{"formula": "Sr₂LuNbO₆ double perovskite", "xc": "r2SCAN", "O 2p electron count per atom (filled states)": 5.0, "mean energy of the filled oxygen 2p states measured from the valence band edge [eV]": -1.81}
{"formula": "La₆FeAg₂", "sg": "P2₁/c", "xc": "r2SCAN", "Ag 4d electron count per atom (filled states)": 9.7, "centre of gravity of the occupied Ag 4d states with respect to the Fermi energy [eV]": -5.08}
{"formula": "Ca₂IrInC", "sg": "P4/mmm", "xc": "r2SCAN", "C 2p electron count per atom (filled states)": 3.6, "centre of gravity of the occupied C 2p states with respect to the Fermi energy [eV]": -3.60}
{"formula": "GaMoO₄F", "sg": "P4/nmm", "xc": "r2SCAN", "Ga 4s electron count per atom (filled states)": 0.4, "mean energy of the filled gallium 4s states measured from the valence band edge [eV]": -6.56, "Ga 4p electron count per atom (filled states)": 0.7, "mean energy of the filled gallium 4p states measured from the valence band edge [eV]": -4.48, "Mo 4d electron count per atom (filled states)": 3.4, "mean energy of the filled molybdenum 4d states measured from the valence band edge [eV]": -4.00}
{"formula": "La2Ag2Zn15", "sg": "R-3m", "xc": "r2SCAN", "La 5d electron count per atom (filled states)": 3.2, "centre of gravity of the occupied La 5d states with respect to the Fermi energy [eV]": -2.03, "La 4f electron count per atom (filled states)": 0.2, "centre of gravity of the occupied La 4f states with respect to the Fermi energy [eV]": -1.62, "Ag 4d electron count per atom (filled states)": 9.8, "centre of gravity of the occupied Ag 4d states with respect to the Fermi energy [eV]": -5.23}
{"formula": "TiTaVO6", "sg": "P42nm", "xc": "r²SCAN+U", "O 2p electron count per atom (filled states)": 4.9, "mean energy of the filled oxygen 2p states measured from the valence band edge [eV]": -4.11}
{"formula": "AgAu₆", "sg": "P4/mmm", "xc": "r2SCAN", "Ag 4d electron count per atom (filled states)": 9.9, "centre of gravity of the occupied Ag 4d states with respect to the Fermi energy [eV]": -4.63, "Au 5d electron count per atom (filled states)": 9.8, "centre of gravity of the occupied Au 5d states with respect to the Fermi energy [eV]": -4.09}
{"formula": "CsAgTiTe₃", "sg": "P2₁/m", "xc": "r²SCAN+rVV10", "Te 5s electron count per atom (filled states)": 1.8, "mean energy of the filled tellurium 5s states measured from the valence band edge [eV]": -11.29, "Te 5p electron count per atom (filled states)": 4.7, "mean energy of the filled tellurium 5p states measured from the valence band edge [eV]": -2.68}
{"formula": "Y(CN₂)F", "sg": "Cmcm", "xc": "r2SCAN", "F 2p electron count per atom (filled states)": 5.6, "mean energy of the filled fluorine 2p states measured from the valence band edge [eV]": -4.21}
{"formula": "MnGeSe₃", "sg": "P2₁/m", "xc": "r²SCAN+rVV10", "Mn 3d electron count per atom (filled states)": 5.3, "centre of gravity of the occupied Mn 3d states with respect to the Fermi energy [eV]": -3.52, "Ge 4s electron count per atom (filled states)": 1.7, "centre of gravity of the occupied Ge 4s states with respect to the Fermi energy [eV]": -7.71, "Ge 4p electron count per atom (filled states)": 2.1, "Se 4p electron count per atom (filled states)": 4.5}
{"formula": "Ni₃S₄", "sg": "C2/m", "xc": "r2SCAN", "Ni 3d electron count per atom (filled states)": 8.5, "centre of gravity of the occupied Ni 3d states with respect to the Fermi energy [eV]": -2.72, "S 3p electron count per atom (filled states)": 4.6, "centre of gravity of the occupied S 3p states with respect to the Fermi energy [eV]": -4.15}
{"formula": "Bi₂O₂Se", "sg": "C2/c", "xc": "r²SCAN+rVV10", "Se 4p electron count per atom (filled states)": 4.7, "mean energy of the filled selenium 4p states measured from the valence band edge [eV]": -1.52}